| crystal | space group | system | method | remark | result |
|---|---|---|---|---|---|
| Ge7C5 | R3 | - | MS2 | - | effective mass of electrons 0.33 m_0 |
| LuCrO3 (lutetium chromite) | R-3c | - | GGA-PBEsol | doubtful: it includes the strain energy of another functional's geometry | ΔH_f -2.73 eV atom⁻¹ |
| MnRuP2 | P-6m2 | under 3 GPa | GGA-PBEsol | - | a-axis lattice constant 3.289 Å; unit-cell edge length c 10.81 Å; crystal density 7.146 g/cm3; mean NN distance 2.309 Å; ⟨d⟩ from the Ru site to its 6 NNs 2.376 Å |
| Bi2RuFeO6 | C2/m | under 1.5 GPa | r²SCAN | - | a-axis lattice constant 5.883 Å; unit-cell parameter b 5.421 Å; unit-cell edge length c 7.877 Å; crystal density 8.871 g/cm3; mean NN distance 2.025 Å; min. Bi–1NN distance 2.181 Å |
| Ag3Cu3Sn2 | Pm | (001) biaxial strain, ε = +2.4% | GGA-PBEsol | - | volume per atom 16.2 Å³ per atom |
| ScAlO3 (scandium orthoaluminate) | R32 | (10-10) biaxial strain, ε = +1.5% | HSE | doubtful: the step to a band edge, which was taken from another method's bands, may not hold here | calculated smallest direct gap 6.383 eV |
| GeBi2Te4 | R-3m | - | DFT-LDA | - | directionally averaged hole effective mass (harmonic mean) 0.108 m_0; Voigt–Reuss–Hill shear modulus 27.41 GPa; VRH-averaged elastic modulus E 67.24 GPa; stiffness matrix element C11 87.76 GPa; stiffness matrix element C12 19.66 GPa |
| TaSiC2 | R3m | - | PET-OMAD-S (machine-learned potential) | - | ΔH_f 0.07 eV atom⁻¹ |
| ordered Mo0.75W0.25S2 | Imm2 | +0.5% uniaxial strain parallel to [100] | GFN1-xTB (tight binding) | doubtful: it relaxed to a cell whose proportions differ from the given one's by over 8% | directionally averaged hole effective mass (harmonic mean) 0.931 m_0; ΔE vs. the undeformed cell 0.208 meV/atom; applied uniaxial stress (σ > 0 for tension) 0.750 GPa |
| ordered SnSe0.2Te0.8 | R-3m | +1% biaxial (0001) strain at constant perpendicular cell length | MACE-MPA-0 (machine-learned potential) | - | ΔE vs. the undeformed cell 1.693 meV/atom; mean in-plane normal stress in the tension-positive convention 0.844 GPa |
| Ta4AlTe4Se4 | F-43m | - | r²SCAN | - | volume per atom 25.4 Å³ per atom |
| FeCo2Ni | P4/mmm | - | WC | - | net spin moment 1.62 μB per atom |